Simulation summary

| crystal | system | method | remark | result |
|---|---|---|---|---|
| the reaction COH* → OH* + C* on Al-terminated Al3Ta(110) | - | harmonic transition-state theory on rev-vdW-DF2 | this method missed its lab check on barriers | log10 kf(200 °C) in s⁻¹ 8.6; log10 kf(300 °C) in s⁻¹ 9.3; log10 kf(400 °C) in s⁻¹ 9.8 |
| reaction SiH* → H* + Si* on Si-terminated ZrSi2(021) (axes c < a < b) | - | optB88-vdW//rev-vdW-DF2 | the same calculation in rev-vdW-DF2 missed its lab check | Ea from the adsorbed reactant 0.51 eV |
| amorphous SiO2 surface at a coverage of 4.1 OH per nm² | surface O atom (bonded to Si, and to Si of the adsorbate; 0.3 Å below the adsorbate-free surface's top heavy atom; one of 2 alike) beside the adsorbed product of the step O-H* + O-SiH(NMe2)2* → (O)2SiH(NMe2)* + HNMe2 (earlier: SiH(NMe2)3 binds at O-H and loses NMe2 as HNMe2), coverage 0.69 per nm² | r2SCAN on r2SCAN+rVV10 geometries | one small patch, and a learned potential made the glass; the surface is metastable, as it has a lower form; the product may have lower forms | atoms-in-molecules (AIM) charge on O in the ground state -1.62 e; Bader charge on O in the core-hole state, including the charge of the hole -0.90 e; initial-state O 1s CLS range over like atoms (max − min) 0.10 eV |
| amorphous Al2O3 with 7.2 F per nm² | reaction F* + SiMe3(NMe2) → NMe2* + SiMe3F (SiMe3(NMe2) = (dimethylamino)trimethylsilane), 1.11 nm² cell | optB88-vdW//r2SCAN+rVV10 | r2SCAN+rVV10 missed its lab check on barriers; one patch of a glass that a learned potential made; other bonds change too; the slab has a lower form | ΔE‡ (from the adsorbed state) 1.82 eV; energy of the transition state with respect to the separated reactants -0.21 eV |